Computed values

compound & symmetry & case & theory & r$_{min}$(F–B), charge state q = +3 [Å] & magnitude of the F displacement from its lattice site for defect charge +3 [Å] & r$_{min}$(F–B), charge state q = +1 [Å] & magnitude of the F displacement from its lattice site for defect charge +1 [Å] & r$_{min}$(F–B), charge state q = -1 [Å] & magnitude of the F displacement from its lattice site for defect charge -1 [Å] \\
\hline
B$_4$C & Cm, No. 8 & F atom occupying a C lattice site, on the 2a site with 4 B neighbours at a mean 1.56 Å & DFT-r2SCAN & 1.61 & 0.26 & 1.47 & 0.72 & 1.35 & 1.01 \\